formula	case	method	remark	removal energy (at the easiest site found, with any ligands taken from the surface) [eV]
initially bare α-Al2O3(0001), after adsorbing 5.1 HF per nm²	removal of one surface atom as H2O(g), 1.37 nm² cell	r²SCAN+rVV10	not checked against measurements; a rebuilt layer, which a real surface needn't reach; an upper bound	2.86